Simulation summary

Compound & Space group & Method & Remark & Energy of mixing from SrNa2S2 and SrNa2Se2 in the P-3m1 structure [meV/atom] \\
\hline
ordered SrNa$_2$Se$_{1.5}$S$_{0.5}$ & Cm, monoclinic & PBEsol+D3(BJ) & doubtful: it includes the strain energy of another functional's geometry & 3.626 \\